DFT results

| formula | case | theory | remark | result |
|---|---|---|---|---|
| the aqueous equilibrium [Ru(NH3)(H2O)5]²⁺ + NH3 ⇌ [Ru(NH3)2(H2O)4]²⁺ + H2O | - | r2SCAN-D4/SMD//B3LYP-D4 with no outer waters | the same calculation in ωB97M-V/SMD missed its lab check; the method's mean absolute error on like measurements is 8.8 log units | log10 of the complex formation constant at 25 °C 9.5 |
| ligand substitution [Co(H2O)6]²⁺ + HPO4²⁻ ⇄ [Co(HPO4)(H2O)5]⁰ + H2O in aqueous medium | ligand, in any protonation state: phosphate | r2SCAN-D4/SMD//B3LYP-D4 with 12 explicit outer waters | the same calculation in ωB97M-V/SMD missed its lab check; the method's mean absolute error on like measurements is 1.9 log units | log10 of the complex formation constant at 25 °C 5.2 |
| solution-phase equilibrium C2H2N3⁻ + [Pt(H2O)4]²⁺ ⇌ [Pt(C2H3N3)(OH)(H2O)2]⁺ + H2O (solvent: water) | ligand, in any protonation state: 1,2,4-triazole | ωB97M-V/SMD//B3LYP-D4 with no outer waters | this method missed its lab check; the method's mean absolute error on like measurements is 8.1 log units | log10 of the complex formation constant at 25 °C 27.2; standard free energy of reaction (ΔG°_r, 25 °C) -155.2 kJ/mol |
| reaction [Ni(H2O)6]²⁺ + CH5N ⇌ [Ni(CH5N)(H2O)5]²⁺ + H2O in aqueous solution | ligand, in any protonation state: methylamine | ωB97M-V/SMD//B3LYP-D4 with 12 explicit outer waters | this method missed its lab check; the method's mean absolute error on like measurements is 1.8 log units | log10 of the complex formation constant at 25 °C 5.0; standard free energy of reaction (ΔG°_r, 25 °C) -28.8 kJ/mol |
| substitution of H2PO4⁻ for H2O in aqueous [Ce(H2O)8]³⁺ to form [Ce(H2PO4)(H2O)7]²⁺ | ligand, in any protonation state: phosphate | r2SCAN-D4/SMD//B3LYP-D4 with no outer waters | the same calculation in ωB97M-V/SMD missed its lab check; the method's mean absolute error on like measurements is 8.8 log units; Ce's f orbital was held fixed, which can move it by several kJ/mol | log10 of the complex formation constant at 25 °C 5.0 |
| substitution of C6H5O⁻ for H2O in aqueous [Al(H2O)6]³⁺ to form [Al(C6H5O)(H2O)5]²⁺ | ligand, in any protonation state: phenolate | r2SCAN-D4/SMD//B3LYP-D4 with 12 explicit outer waters | the same calculation in ωB97M-V/SMD missed its lab check; the method's mean absolute error on like measurements is 1.9 log units | log10 of the complex formation constant at 25 °C 2.5 |
| the aqueous equilibrium [Ni(HO2)2(H2O)4] + HO2⁻ ⇌ [Ni(HO2)3(H2O)3]⁻ + H2O | ligand, in any protonation state: peroxide | r2SCAN-D4/SMD//B3LYP-D4 with 12 explicit outer waters | the same calculation in ωB97M-V/SMD missed its lab check; the method's mean absolute error on like measurements is 1.9 log units | log10 of the complex formation constant at 25 °C 2.7 |
| [Cr(H2O)6]³⁺(aq) + C3H4N2(aq) ⇌ [Cr(C3H4N2)(H2O)5]³⁺(aq) + H2O | ligand, in any protonation state: imidazole | PBE0-D3(BJ)/SMD//B3LYP-D4 with no outer waters | the same calculation in ωB97M-V/SMD missed its lab check; the method's mean absolute error on like measurements is 8.8 log units | log10 of the complex formation constant at 25 °C 7.5 |